Q: What does PW6B95-D3(BJ)//ωB97X-D3(BJ) give for the reactant complex of the gas-phase oxidative addition Rh(Me-amd)(CO)2 + Cl2 → Rh(Me-amd)Cl2(CO)2 (singlet; Me-amd: N,N'-dimethylacetamidinate) (remark: not checked against measurements)?
A: The enthalpy change from the free reactants at 298 K is -35.5 kJ mol⁻¹.

Task: estimate the PBE0-D3(BJ)//ωB97X-D3(BJ) result for the post-reaction complex of the gas-phase protolysis GaF2I + HI → GaFI2 + HF (2S+1 = 1) (remark: not checked against measurements).
Answer: enthalpy change from the free reactants at 298 K -79.6 kJ mol⁻¹

Task: estimate the r2SCAN-D4//ωB97X-D3(BJ) result for the prereaction complex for the ligand exchange SiH2(CH3)2(g) + BH3(g) → SiH3CH3(g) + BH2CH3(g) (2S+1 = 1) (remark: not checked against measurements).
Answer: enthalpy change from the free reactants at 298 K -75.9 kJ mol⁻¹

Q: What does PBE0-D3(BJ)//ωB97X-D3(BJ) give for the SnCl2···GeH2 reactant complex on the gas-phase insertion pathway to Sn(GeH2Cl)Cl (2S+1 = 1) (remark: not checked against measurements)?
A: The enthalpy change from the free reactants at 298 K is -129.3 kJ mol⁻¹.

Q: What does ωB97M-V//ωB97X-D3(BJ) give for the reactant complex (RC) of the oxidative addition RhCl(CO)2(g) + H2S(g) → RhH(SH)Cl(CO)2(g) (2S+1 = 1) (remark: not checked against measurements)?
A: The enthalpy change from the free reactants at 298 K is -109.2 kJ mol⁻¹.

Task: estimate the ωB97M-V//ωB97X-D3(BJ) result for the product complex of the gas-phase ligand exchange Ga(CH3)3 + SiF4 → Ga(CH3)2F + SiF3CH3 (singlet) (remark: not checked against measurements).
Answer: enthalpy change from the free reactants at 298 K -39.6 kJ mol⁻¹

Task: estimate the r2SCAN-D4//ωB97X-D3(BJ) result for the post-reactive complex for RuOF4 + Zn(C2H5)2 → RuO(C2H5)F3 + Zn(C2H5)F (ligand exchange, gas phase) (2S+1 = 1) (remark: not checked against measurements).
Answer: enthalpy change from the free reactants at 298 K -257.9 kJ mol⁻¹

Q: What does ωB97M-V//ωB97X-D3(BJ) give for the reactant complex of the gas-phase reaction MoCp2 + SiH3NHSiH3 → MoH(N(SiH3)2)Cp2 (triplet; second reactant: a molecular model of an imide bridge; surface modeled: silicon nitride) (remark: not checked against measurements)?
A: The enthalpy change from the free reactants at 298 K is -25.8 kJ mol⁻¹.

Q: What does PBE0-D3(BJ)//ωB97X-D3(BJ) give for the reactant complex of the gas-phase protolysis Ti(OH)Cl3 + H2O → Ti(OH)2Cl2 + HCl (singlet) (remark: not checked against measurements)?
A: The enthalpy change from the free reactants at 298 K is -32.1 kJ mol⁻¹.

Task: estimate the ωB97M-V//ωB97X-D3(BJ) result for the reactant complex of the gas-phase protolysis Ni(dmap)2 + N2H4 → Ni(NH2NH)(dmap) + Hdmap (singlet; Hdmap: 1-dimethylamino-2-propanol, dmap: 1-dimethylamino-2-propoxide) (remark: not checked against measurements).
Answer: enthalpy change from the free reactants at 298 K -32.8 kJ mol⁻¹

Task: estimate the PBE0-D3(BJ)//ωB97X-D3(BJ) result for the prereaction complex for the ligand exchange WH(O)Cl3(g) + BH3(g) → WH2(O)Cl2(g) + BH2Cl(g) (2S+1 = 1) (remark: not checked against measurements).
Answer: enthalpy change from the free reactants at 298 K -95.2 kJ mol⁻¹

Q: What does r2SCAN-D4//ωB97X-D3(BJ) give for the TaBr5···GeH2 reactant complex on the gas-phase insertion pathway to Ta(GeH2Br)Br4 (2S+1 = 1) (remark: not checked against measurements)?
A: The enthalpy change from the free reactants at 298 K is -122.2 kJ mol⁻¹.

Task: estimate the ωB97M-V//ωB97X-D3(BJ) result for the pre-reactive complex in the gas-phase oxidative addition of SiH2Cl2 to Ir(Me-amd)(CO) giving IrH(Me-amd)(SiHCl2)(CO) (singlet; Me-amd: N,N'-dimethylacetamidinate) (remark: not checked against measurements).
Answer: enthalpy change from the free reactants at 298 K -29.6 kJ mol⁻¹

Q: What does PW6B95-D3(BJ)//ωB97X-D3(BJ) give for the reactant complex of the gas-phase protolysis MoCp2Cl2 + HCl → MoCpCl3 + CpH (2S+1 = 1) (remark: not checked against measurements)?
A: The enthalpy change from the free reactants at 298 K is -41.6 kJ mol⁻¹.

Q: What does r2SCAN-D4//ωB97X-D3(BJ) give for the reactant complex of the gas-phase protolysis MoH2(EtCp)2 + HCOOH → MoH2(EtCp)(HCOO) + EtCpH (singlet; EtCpH: 1-ethylcyclopentadiene) (remark: not checked against measurements)?
A: The enthalpy change from the free reactants at 298 K is -41.5 kJ mol⁻¹.

Task: estimate the PBE0-D3(BJ)//ωB97X-D3(BJ) result for an intermediate in the insertion reaction Al(CH3)3 + SiHCl → Al(SiHClCH3)(CH3)2 in the gas phase (off-path singlet with both the original and the newly formed bonds) (remark: not checked against measurements).
Answer: enthalpy change from the free reactants at 298 K -120.6 kJ mol⁻¹